We ran HSE06 ΔSCF on r2SCAN+rVV10 geometries on an O atom (in C2H7O3Sn; bonded to C and Sn, and to In of the surface) of the adsorbed product of the step O-Sn(OMe)3* + H2O → O-Sn(OH)(OMe)2* + MeOH (earlier: Sn(OMe)4 monomer binds at O-H and loses OMe as MeOH) on amorphous InGaZnO4 with 6.9 OH groups/nm² (surface concentration Γ = 0.86 nm⁻²) (remark: its lab check passed, but had no case like this; one small patch, and a learned potential made the glass; the surface is metastable, as it has a lower form; the product may have lower forms) and found that its O 1s core ionization energy (relative to the vacuum level of the surface with no adsorbate, calibrated using one experimental peak) is 536.61 eV and its O 1s binding energy shift relative to the substrate peak is 2.08 eV.
When a surface O atom (bonded to 2 Ti, and to Cl of the adsorbate; 0.9 Å below the adsorbate-free surface's top heavy atom) beside intact adsorbed ClF3 on hydroxylated anatase TiO2(001), with 4.7 terminal OH per nm² (coverage 0.78 per nm²) is calculated with PBEsol ΔSCF on r2SCAN+rVV10 geometries (remark: its lab check passed, but had no case like this; the real surface's full reconstruction is left out; partly dissociated, with a bond stretched by over 18%), the O 1s core ionization energy (relative to the vacuum level of the surface with no adsorbate, calibrated using one experimental peak) is 536.95 eV and the O 1s binding energy shift relative to the substrate peak is 1.26 eV.
When a surface O atom (bonded to Si, and to Mn of the adsorbate; 0.4 Å below the adsorbate-free surface's top heavy atom) beside the adsorbed product of the step O-Mn(EtCp)* + HCOOH → O-Mn(O2CH)* + EtCpH (earlier: Mn(EtCp)2 binds at O-H and loses EtCp as EtCpH) on SiO2(101) (α-cristobalite, single SiOH: 4.9 nm⁻²) (surface concentration Γ = 0.61 nm⁻²) is calculated with r2SCAN ΔSCF on r2SCAN+rVV10 geometries (remark: its lab check passed, but had no case like this; the product may have lower forms), the O 1s core ionization energy (relative to the vacuum level of the surface with no adsorbate, calibrated using one experimental peak) is 536.08 eV, the O 1s binding energy shift relative to the substrate peak is -1.90 eV, the O 1s XPS shift due to initial-state effects, measured from the substrate's own peak is -1.47 eV and the final-state contribution to the O 1s core-level shift relative to the substrate peak is -0.43 eV.
When a surface O atom (bonded to H and Zn, and to Si of the adsorbate; donating an H bond to O; 0.6 Å above the adsorbate-free surface's top heavy atom) beside intact adsorbed trisilylamine on hydroxylated wurtzite ZnO(0001) (5.6 bridging OH/nm²) (surface concentration Γ = 0.92 nm⁻²) is calculated with HSE06 ΔSCF on r2SCAN+rVV10 geometries (remark: its lab check passed, but had no case like this; the slab has an unscreened polarization field; the slab's own field lowers the top's lines by roughly 0.2 eV against the substrate's; at best metastable, as a reacted form is lower; a bond of the surface opens), the O 1s core ionization energy (relative to the vacuum level of the surface with no adsorbate, calibrated using one experimental peak) is 534.49 eV and the O 1s binding energy shift relative to the substrate peak is 1.37 eV.
When an added O atom (bonded to 4 Ta at 2.02 to 2.12 Å; 3.4 Å into the electrode from the electrode's outer plane) at interstitial O (3.4 Å into the electrode from the electrode's outer plane) in a stack of m-HfO2(001) between two TaN(001) contacts is calculated with PBEsol ΔSCF on r2SCAN geometries (remark: atoms' shifts narrowly missed their lab check; one small model of the interface; the stack has a lower, rebuilt form; includes a wider rearrangement of the stack), the O 1s BE (vs. EF, calibrated to one measured line) is 531.55 eV.
We ran HSE06 ΔSCF on r2SCAN+rVV10 geometries on a surface O atom (bonded to H and 2 Ga; donating an H bond to Cl; 0.9 Å above the adsorbate-free surface's top heavy atom) beside reacted HCl (split into Cl (on Ga) and H (on O)) on beta-Ga2O3 (010) (clean surface) (surface concentration Γ = 0.73 nm⁻²) (remark: its lab check passed, but had no case like this; the surface is metastable, as it has a lower form; other products may be lower) and found that its O 1s core ionization energy (relative to the vacuum level of the surface with no adsorbate, calibrated using one experimental peak) is 538.05 eV and its O 1s binding energy shift relative to the substrate peak is 1.76 eV.
When a surface O atom (bonded to 3 In, and to C of the adsorbate; 0.2 Å above the adsorbate-free surface's top heavy atom) beside intact adsorbed hexafluoroacetylacetone (enol) on pristine bixbyite-type In2O3(111) (surface concentration Γ = 0.56 nm⁻²) is calculated with r2SCAN ΔSCF on r2SCAN+rVV10 geometries (remark: its lab check passed, but had no case like this), the O 1s core ionization energy (relative to the vacuum level of the surface with no adsorbate, calibrated using one experimental peak) is 536.53 eV, the O 1s binding energy shift relative to the substrate peak is 1.59 eV, the O 1s XPS shift due to initial-state effects, measured from the substrate's own peak is 0.82 eV and the final-state contribution to the O 1s core-level shift relative to the substrate peak is 0.77 eV.
We ran r2SCAN ΔSCF on r2SCAN+rVV10 geometries on an O atom (bonded to H and C; donating an H bond to F) of intact adsorbed HCOOH on amorphous HfO2 bearing 6.7 fluorine atoms per square nanometer (surface concentration Γ = 0.84 nm⁻²) (remark: its lab check passed, but had no case like this; one small patch, and a learned potential made the glass; the surface is metastable, as it has a lower form; at best metastable, as a reacted form is lower; a bond of the surface opens; less sure, as electrons probably drifted into a level that the hole pulls down) and found that its O 1s core ionization energy (relative to the vacuum level of the surface with no adsorbate, calibrated using one experimental peak) is 539.94 eV, its O 1s binding energy shift relative to the substrate peak is 4.31 eV and its final-state contribution to the O 1s core-level shift relative to the substrate peak is 1.77 eV.
When an O atom (bonded to Mo; one of 2 alike) of intact adsorbed MoO2Cl2 on AlN(10-10), with one F on each top Al and one H on each top N (coverage 1.08 per nm²) is calculated with HSE06 ΔSCF on r2SCAN+rVV10 geometries (remark: its lab check passed, but had no case like this), the O 1s core ionization energy (relative to the vacuum level of the surface with no adsorbate, calibrated using one experimental peak) is 537.15 eV.
We ran r2SCAN ΔSCF on an O atom (bonded to 2 Si at 1.57 to 1.59 Å with an angle of 154°; 2.5 Å from the defect's centre; 3.4 Å into the amorphous SiO2 from the electrode's outer plane) at interstitial O (1.8 Å into the amorphous SiO2 from the electrode's outer plane) in a stack of TiN(001)/a-SiO2/TiN(001) stack with 1.7 extra O atoms per nm² (remark: atoms' shifts narrowly missed their lab check; one small model of the interface; the oxide's binding energies are probably too high) and found that its O 1s BE (vs. EF, calibrated to one measured line) is 532.40 eV.
We ran PBEsol ΔSCF on r2SCAN+rVV10 geometries on a surface O atom (bonded to 2 Sn, and to Sn of the adsorbate; 0.7 Å below the adsorbate-free surface's top heavy atom) beside the adsorbed product of the step O-H* + O-Sn(NMe2)3* → (O)2Sn(NMe2)2* + HNMe2 (earlier: Sn(NMe2)4 binds at O-H and loses NMe2 as HNMe2) on hydroxylated rutile SnO2(110) (OH_t 4.7 nm⁻², OH_br 4.7 nm⁻²) (surface concentration Γ = 0.78 nm⁻²) (remark: its lab check passed, but had no case like this; the product may have lower forms) and found that its O 1s core ionization energy (relative to the vacuum level of the surface with no adsorbate, calibrated using one experimental peak) is 536.46 eV and its O 1s binding energy shift relative to the substrate peak is 0.52 eV.
When an O atom (bonded to C; O-C 1.15 Å; one of 2 alike) of intact adsorbed Mo(CO)6 on clean C54-TiSi2(001) (surface concentration Γ = 0.64 nm⁻²) is calculated with r2SCAN ΔSCF on r2SCAN+rVV10 geometries (remark: its lab check passed, but had no case like this; the thin slab distorts; the surface is metastable, as it has a lower form; at best metastable, as a reacted form is lower; a charge-transfer final state, so the main line may lie higher), the O 1s binding energy (referenced to the Fermi level, calibrated to one measured line) is 532.72 eV.